HSEsol gives Ti4NbCo in P4/mmm a mean atomic volume of 15.7 Å³ per atom.
GGA-PBEsol predicts that Ta2RuNi in P4/mmm, No. 123 has a bulk modulus K of 248 GPa.
GGA-PBEsol gives BaAg2Ga3 in P6/mmm a formation energy per atom of -0.30 eV per atom.
GGA-PBEsol predicts that TaVSn2 in Imm2, No. 44 has a DOS within ~0.4 eV of EF of 0.684 states/eV per atom, a polycrystalline shear modulus in the Voigt-Reuss-Hill approximation of 70.93 GPa, a Young's modulus (Voigt–Reuss–Hill average) of 179.3 GPa, an ω_max(Γ) of the simulation cell of 279.8 cm-1, a mixing enthalpy with respect to P6/mmm VSn and P6/mmm TaSn of 22.46 meV/atom and a Voigt-Reuss-Hill Poisson ratio ν_VRH of 0.264.